ordered In$_{0.75}$Ga$_{0.25}$P [I$\bar{4}$3m, no. 217] by PBE => volume 20.8 Å³/atom